Calculated properties

Compound & Space group & System & Theory & Remark & Theoretical bandgap energy [eV] & experimental value \\
\hline
hexagonal Sc$_{6}$CoSe$_{2}$ & P$\bar{6}$2m & - & PBEsol+DMFT & - & 0.0 & - \\
tetragonal Zr$_{3}$Fe$_{2}$Ni & I4/mmm & - & PBEsol+DMFT & - & 0.0 & - \\
cubic Mn$_{2}$CoIn & F$\bar{4}$3m & -1.2% (001) biaxial strain & GGA-PBEsol & doubtful & 0.0 & - \\
Ruddlesden–Popper Sr3Ti2O7 & I4/mmm & +1.5% biaxial strain in the (100) plane, other dimensions held & r²SCAN & - & 2.3 & unstrained Sr3Ti2O7 (layered perovskite, I4/mmm): band gap = 3.2 eV \\
rhombohedral ZrW$_{3}$CrN$_{5}$ & R3m & lattice fixed to that of ZrNb$_{3}$CrN$_{5}$ & r²SCAN & - & 0.0 & - \\
cubic MnHfF$_{6}$ & Fm$\bar{3}$m & noncollinear tetrahedral spin configuration & HSE & - & 6.1 & - \\
tetragonal Ba$_{2}$AlAgO$_{4}$ & P4/mmm & - & mBJ & - & 3.1 & - \\
ε-bismuth trioxide & Pccn & uniaxial strain ε = -1% along [100] & evGW0@PBEsol & - & 3.2 & unstrained Bi2O3 (α, monoclinic, P21/c): band gap = 2.85 eV \\